HSEsol gives Sr2ScBiO6 (space group R-3) (remark: doubtful) a hole mass (harmonic mean over directions) of 1.139 m_e.

r²SCAN gives Ga2 Hg1 Se2 (space group C2/m) a shear modulus (Hill average) of 11.20 GPa, a Young's modulus (Hill average) of 28.36 GPa, a Poisson's ratio (Hill average) of 0.266, a longitudinal speed of sound in a polycrystal of 2.424 km/s, a transverse speed of sound in a polycrystal of 1.369 km/s and an elastic Debye temperature of 149.9 K.

revTPSS gives the (110) facet of S4 Sn1 Ti1 (space group Imma) (d_slab = 7.5 Å) (remark: doubtful: it includes the strain energy of another functional's geometry) a surface energy of 0.33 J/m².

r²SCAN predicts that Ta substituting for Nb (site 2 of 2) in Zr3Nb2MoN6 (space group P3m1) (1 in 8) has a lattice constant a of 3.052 Å, a lattice constant c of 16.66 Å, a mean distance from the doped site to its 6 nearest neighbours of 2.204 Å and a change in volume per atom of -0.048 %.

PET-OMat-S (machine-learned potential) predicts that S substituting for C in Ti2RhC (space group R-3m) (1 in 7) has a substitution energy of 0.15 eV.

HSE06 gives the point defect F(P) in cadmium tin phosphide chalcopyrite (1-in-16 replacement) a lattice constant c of 11.35 Å, a mean distance from the doped site to its 4 nearest neighbours of 2.578 Å and a change in volume per atom of -1.751 %.

HSE06 predicts that the (100) facet of Co2 Cu1 Ti2 (space group P4/mbm) (d_slab = 13.3 Å) has a theoretical band gap of 0.00 eV.

r²SCAN predicts that Cu1 Mg1 Se4 Zn2 (space group I-42m) has a lattice constant a of 5.645 Å, a lattice constant c of 11.55 Å, a density of 4.823 g/cm³, a mean distance to the nearest neighbour of 2.431 Å and a shortest distance between two atoms of 2.397 Å.

rVV10 predicts that Mn1 Mo1 O6 Te1 (space group P2_12_12) (remark: not the ground state) has a largest spin moment on one atom of 4.227 μB.

MACE-MPA-0 (machine-learned potential) predicts that Ba1 Ir1 O6 Sr2 (space group C2/m) (remark: doubtful: the cell and its end members may not have kept one structure) has an energy of mixing from Ba3IrO6 and Sr3IrO6 in the C2/m structure of 55.15 meV/atom.

HSE06 predicts that the point defect Br(C) in aluminum tetraoxycarbide (Al4CO4) (space group Cmc2_1) (1-in-6 replacement) has a theoretical widest gap near the Fermi level of 2.117 eV, a theoretical gap between filled and empty levels of 1.944 eV, a net spin moment of the cell of 1 μB and a largest spin moment on one atom of 0.085 μB.

r²SCAN+SOC predicts that the point defect As(Ru) in Ca2 O7 Ru2 (space group I4_1/amd) (1-in-8 replacement) (remark: doubtful: it includes the strain energy of another functional's geometry) has a substitution energy of -0.65 eV.

PBEsol gives the neutral point defect V(As) (site 4 of 4) in Al7 As4 P3 (space group R3m) (relative to the pure elements, supercell of 42 atoms) a defect formation energy of 3.67 eV.

r²SCAN predicts that the point defect Sb(Bi) in Bi1 Ge1 Li1 Te3 (space group P3m1) (1-in-4 replacement) has a lattice constant a of 4.308 Å, a lattice constant c of 10.77 Å, a mean distance from the doped site to its 6 nearest neighbours of 3.089 Å and a change in volume per atom of -0.735 %.

r²SCAN gives the (100) facet of In2 Ir2 La1 (space group I4/mmm) (d_slab = 8.6 Å) a work function of 3.99 eV.

SCAN predicts that PdCd3 (space group P63/mmc) has a density of states within about 0.4 eV of the Fermi level of 0.357 states/eV per atom.